Calculated properties

* LiI (No. 164), uniaxial strain ∥ [1-100]: +1%: HSE06+D3 min. optical phonon freq. at Γ (imag. as negative) 44.35 cm^-1
* BaIr2Si2 (No. 139): HSE (remark: doubtful: it includes the strain energy of another functional's geometry) formation energy per atom -0.93 eV/atom